[PBE+D3] AlGa3In2P6 (space group P1), V_In× center (site 1 of 2), calculated in a cell of 24 atoms (remark: doubtful): net magnetic moment of the simulation cell (spin only) = 0.441 μB, max. atomic spin moment ms = 0.318 μB
[GGA-PBE] Ga2AlAs3 (space group P3m1), (11-20) surface, 6.1 Å film: ionization energy = 5.14 eV
[GGA-PBE] cubic pyrochlore yttrium pyrogermanate, Ga_Ge center, 1 out of 8: substitutional energy = 1.61 eV
[revPBE] Al3AuLa (space group I4mm), Pd_Au center, 1 out of 5 (remark: doubtful: it includes the strain energy of another functional's geometry): substitutional energy = -0.27 eV
[GGA-PBEsol] Bi2Sb2SeTe5(010) (space group Cm), t_film = 4.3 Å: ionization energy = 4.80 eV
[r2SCAN+D3(BJ)] Zn2NCl (space group P3m1) (remark: doubtful: the gap is so narrow that the bands may be inverted): harmonic average of the effective mass of holes over crystal directions = 0.209 m0
[SevenNet-l3i5 (machine-learned potential)] V3TaP4 (space group Cm): bulk modulus = 181 GPa
[HSE06@PBE] wurtzite SiGe(11-20) (space group P63mc), 5.9 Å layer with hydrogen surface passivation: ionization energy = 5.45 eV
[GGA-PBEsol] GaLi2(010) (space group Cmcm), t_film = 4.7 Å: E_vac − EF = 3.29 eV
[PBE+D4] La2C2IBr (space group Cm), sheet, 1 layer (remark: doubtful): E_vac − EF = 4.92 eV
[PET-OMat-S (machine-learned potential)] Re2YSiC (space group Cmcm): cell volume per atom = 15.7 Å^3/atom
[GGA-PBEsol] PdPtFe2(110) (space group Pmmm), t_film = 6.5 Å: total magnetic moment per atom = 1.72 μB per atom
[GGA-PBEsol] Ge11Si (space group P3m1), V_Ge× center (site 4 of 11), 36-atom simulation cell, Ge-rich chemical potentials: E_f = 2.13 eV
[GGA-PBEsol] Al3GaMg2O8 (space group Cm), V_O× center (site 1 of 8), relative to the pure elements, supercell of 28 atoms: E_f = 6.32 eV
[GGA-PBEsol] TlAlS2 (space group P63/mmc), Mn_Al center, 1 out of 8: substitutional energy = 1.55 eV
[GGA-PBEsol] Al2CO (space group R3m), (11-20) surface, 6.5 Å film: calculated lowest direct bandgap = 0.314 eV